Computed values

Within r²SCAN, Ba2Zn3Ga5 in Ibam, no. 72 is found to have a color coordinate L* of 79, a CIE 1976 a* coordinate of 1, a CIELAB b* of 0.00 and a C*_ab of 1.
Cs2US2Cl4 in C2/m, no. 12 was studied in r2SCAN+rVV10, where its valence-band separation E_v1 − E_v2 equals 0.00 eV.
La2Mg4IrAg in Amm2 was studied in r²SCAN, where its abs. cross section per particle volume (small sphere in water, 400–700 nm) equals 19 μm²/μm³ and its abs. cross section per particle volume (small sphere in water, 700–1350 nm) equals 5.3 μm²/μm³.
Fe8Ge2B3 in Pmmn, no. 59 was studied in r²SCAN, where its saturation magnetic polarisation J_s equals 1.52 T and its P(E_F) equals -39 %.
Within r²SCAN, IrPdPt in P3m1, no. 156 is found to have an interband ε_2 at 3 eV of 12 and an interband ε_2 at 5 eV of 4.7.
Within r²SCAN, BaNb4O5F in P4/mmm, no. 123 is found to have an optical reflectivity R at 450 nm of 33 %, an optical reflectivity R at 550 nm of 47 %, an optical reflectivity R at 633 nm of 33 % and an optical reflectivity R at 650 nm of 31 %.
Within r2SCAN+rVV10, KMgAsSe3 in P2_1/m, no. 11 is found to have a calculated minimum vertical gap between the valence and conduction bands of 1.59 eV.
Co2HAsO6 in P1, no. 1 was studied in r2SCAN+U, where its calculated minimum vertical gap between the valence and conduction bands equals 1.28 eV.
Within r2SCAN+U, Ba4ScPu3O12 in C2/m, no. 12 is found to have an E_f of -3.37 eV/atom.
Within r²SCAN, Co2RuZnN in P4/mmm, no. 123 is found to have a principal component of the electric field gradient at the cobalt site of -2.38 ×10²¹ V/m², a Co-site field-gradient asymmetry parameter of 0.03, a magnitude of the Co quadrupole coupling constant of 24.2 MHz, a highest NQR transition frequency for Co of 5.19 MHz, a principal component of the electric field gradient at the ruthenium site of 1.80 ×10²¹ V/m² and a Ru-site field-gradient asymmetry parameter of 0.00.
chloromenite (Cu9O2(SeO3)4Cl6) was studied in r²SCAN, where its effective mass of electrons along the crystallographic b axis equals 0.81 m0 and its electron mass 5° off the ab-plane normal equals 24 m0.
Within r²SCAN, Y3MgIr8 in R3m, no. 160 is found to have a 4d orbital population per Y atom (occupied states) of 2.2, an occupied Y 4d band center relative to the Fermi level of -3.02 eV, a 5d orbital population per Ir atom (occupied states) of 8.0 and an occupied Ir 5d band center relative to the Fermi level of -3.06 eV.
Within r²SCAN, Tm5Re2O12 in C2/m, no. 12 is found to have a modulus of elasticity in shear of 87.0 GPa, an E of 226 GPa, a Poisson's ratio of 0.30, a ρ of 9.84 g/cm³, an incompressibility K of 190 GPa and a universal anisotropy factor A_U of 0.49.
Ag2PdAlF6 in P-1, no. 2 was studied in r²SCAN, where its volume equals 12.8 Å3/atom.
Within r²SCAN, Ni5Cu6 in C2/m is found to have a ρλ along the worst axis of 11.6 ×10⁻¹⁶ Ω m² and a transport spin polarisation of 74 %.
Within r²SCAN, Mg3Rh2Ga4 in C2/m is found to have a 4d-projected local density of states at the Fermi level per eV per rhodium atom of 0.46, a 4s-projected local density of states at the Fermi level per eV per gallium atom of 0.048 and a 4p-projected local density of states at the Fermi level per eV per gallium atom of 0.39.